{"formula": "BaSi7P10", "sg": "P1", "case": "biaxially strained by -1.6% in the (001) plane", "xc": "PET-OMat-S (machine-learned potential)", "ΔE vs. the undeformed cell [meV per atom]": 4.448, "average in-plane stress (tensile positive) [GPa]": -2.191}
{"formula": "CsCl-type caesium bromide", "case": "biaxially strained by -2.4% in the (110) plane", "xc": "PET-OMAD-S (machine-learned potential)", "ΔE vs. the undeformed cell [meV per atom]": 4.653, "average in-plane stress (tensile positive) [GPa]": -0.873}
{"formula": "CsRbNaYCl6", "sg": "F-43m", "case": "biaxially strained by -0.8% in the (001) plane", "xc": "GGA-PBEsol", "ΔE vs. the undeformed cell [meV per atom]": 0.788, "average in-plane stress (tensile positive) [GPa]": -0.424}
{"formula": "Au6CuAl2", "sg": "C2/m", "case": "+2.4% biaxial strain in the (001) plane", "xc": "EAM (force field)", "ΔE vs. the undeformed cell [meV per atom]": 5.310, "average in-plane stress (tensile positive) [GPa]": 2.256}
{"formula": "V5Ir", "sg": "Cmmm", "case": "biaxially strained by +3% in the (100) plane", "xc": "PET-OMAD-S (machine-learned potential)", "ΔE vs. the undeformed cell [meV per atom]": 18.99, "average in-plane stress (tensile positive) [GPa]": 7.262}
{"formula": "Nb5Te4", "sg": "I4/m", "case": "shear strain of +3.38% between the [001] and [100] directions", "xc": "SevenNet-l3i5 (machine-learned potential)", "ΔE vs. the undeformed cell [meV per atom]": 3.666, "stress in shear [GPa]": 1.552}
{"formula": "Ag5PO4F2", "sg": "Amm2", "case": "uniaxial [100] strain of -3%", "xc": "r²SCAN", "ΔE vs. the undeformed cell [meV per atom]": 3.268, "uniaxial normal stress (compression negative) [GPa]": -2.606}
{"formula": "indium monoantimonide (InSb)", "sg": "Cmcm", "case": "shear strain of +4.5% between the [010] and [100] directions", "xc": "MACE-MPA-0 (machine-learned potential)", "ΔE vs. the undeformed cell [meV per atom]": 2.447, "stress in shear [GPa]": 0.583}
{"formula": "beta-indium(II) selenide", "sg": "P63/mmc", "case": "shear strain of +1.12% between the [11-20] and [1-100] directions", "xc": "PET-MAD-S 1.6+D3(BJ) (machine-learned potential)", "ΔE vs. the undeformed cell [meV per atom]": 0.252, "stress in shear [GPa]": 0.249}
{"formula": "ordered GaSb0.25As0.75", "sg": "Cm", "case": "uniaxial [001] strain of -1.5%", "xc": "N12", "ΔE vs. the undeformed cell [meV per atom]": 1.883, "uniaxial normal stress (compression negative) [GPa]": -1.508}
{"formula": "ordered Mg0.5Hg0.25Zn0.25S", "sg": "Cm", "case": "biaxially strained by +1.5% in the (010) plane", "xc": "PET-OMat-S (machine-learned potential)", "ΔE vs. the undeformed cell [meV per atom]": 3.082, "average in-plane stress (tensile positive) [GPa]": 1.426}
{"formula": "Cd5ZnS2Te4", "sg": "Cm", "case": "biaxially strained by +3% in the (001) plane", "xc": "Stillinger-Weber (force field)", "ΔE vs. the undeformed cell [meV per atom]": 15.71, "average in-plane stress (tensile positive) [GPa]": 2.745}
{"formula": "ordered SnS1.2Te0.8", "sg": "P3m1", "case": "biaxially strained by +1.6% in the (0001) plane", "xc": "r2SCAN+D3(BJ)", "remark": "doubtful", "ΔE vs. the undeformed cell [meV per atom]": 4.368}
{"formula": "BT2 (BaTi2O5)", "sg": "Pnma", "case": "biaxially strained by +0.75% in the (100) plane", "xc": "r²SCAN", "ΔE vs. the undeformed cell [meV per atom]": 0.881, "average in-plane stress (tensile positive) [GPa]": 1.511}
{"formula": "B2 RuGa", "sg": "Pm-3m", "case": "+1.5% (001) biaxial strain, out-of-plane dimension fixed", "xc": "PET-OMAD-S (machine-learned potential)", "ΔE vs. the undeformed cell [meV per atom]": 8.206, "average in-plane stress (tensile positive) [GPa]": 6.322}
{"formula": "Ba2CdS3", "sg": "Pnma", "case": "shear strain of +3.6% between the [100] and [001] directions", "xc": "r²SCAN", "ΔE vs. the undeformed cell [meV per atom]": 2.912, "stress in shear [GPa]": 0.905}
{"formula": "MnP-type PdGe", "sg": "Pnma", "case": "-3.6% biaxial strain in the (001) plane", "xc": "SevenNet-0 (machine-learned potential)", "ΔE vs. the undeformed cell [meV per atom]": 10.43, "average in-plane stress (tensile positive) [GPa]": -2.688}
{"formula": "cadmium metatitanate (CdTiO3)", "sg": "Pna21", "case": "biaxially strained by -0.75% in the (010) plane", "xc": "GGA-PBEsol", "ΔE vs. the undeformed cell [meV per atom]": 1.150, "average in-plane stress (tensile positive) [GPa]": -2.084}
{"formula": "Ba3IrO6", "sg": "C2/m", "case": "biaxially strained by -2.4% in the (010) plane", "xc": "MACE-MPA-0 (machine-learned potential)", "ΔE vs. the undeformed cell [meV per atom]": 7.984, "average in-plane stress (tensile positive) [GPa]": -3.198}
{"formula": "Pb2CdSnSe2S2", "sg": "Pm", "case": "-0.8% biaxial strain in the (100) plane", "xc": "SOGGA11", "ΔE vs. the undeformed cell [meV per atom]": 0.910, "average in-plane stress (tensile positive) [GPa]": -0.572}
{"formula": "TiNbZn4", "sg": "F-43m", "case": "biaxially strained by -4.5% in the (001) plane", "xc": "PET-MAD-S 1.6 (machine-learned potential)", "ΔE vs. the undeformed cell [meV per atom]": 55.89, "average in-plane stress (tensile positive) [GPa]": -14.69}
{"formula": "brownmillerite Sr2Fe2O5", "sg": "Pbcm", "case": "uniaxial [010] strain of +0.8%", "xc": "SevenNet-0 (machine-learned potential)", "ΔE vs. the undeformed cell [meV per atom]": 0.303, "uniaxial normal stress (compression negative) [GPa]": 0.885}
{"formula": "wurtzite gallium monoarsenide", "case": "biaxially strained by -3% in the (11-20) plane", "xc": "PET-OMAD-S (machine-learned potential)", "ΔE vs. the undeformed cell [meV per atom]": 16.67, "average in-plane stress (tensile positive) [GPa]": -3.948}
{"formula": "CdHg4Se3STe", "sg": "C2221", "case": "+2% biaxial strain in the (010) plane", "xc": "Stillinger-Weber (force field)", "ΔE vs. the undeformed cell [meV per atom]": 4.320, "average in-plane stress (tensile positive) [GPa]": 1.212}